Simulation summary

AlN:Te (P63mc, [Te] = 3.0×10²¹ cm⁻³, 6.25% of N sites), periodic dopants in the neutral charge state, lattice vectors of the r2SCAN-relaxed undoped host, spin-orbit effects omitted | LAK on r²SCAN geometries (remark: not checked against measurements; the structure may be peculiar to so small a cell) | mean energy of the minority-spin Te p level in the valence band (above the valence band edge): -0.070 eV | bottom of the minority-spin Te p level in the valence band (above the valence band edge): -0.74 eV | top of the minority-spin Te p level in the valence band (above the valence band edge): 0.26 eV | filling of the minority-spin Te p level in the valence band: 100 % | share on Te of the minority-spin Te p level in the valence band: 41 %